First-principles data

Q: What does HSE06 give for RaCd₂As₂ (P6₃/mmc, No. 194)?
A: The calculated smallest valence-to-conduction band separation at the same k-point is 0.32 eV, the calculated density is 6.94 g/cm³ and the formation energy with respect to competing phases is 12 meV per atom.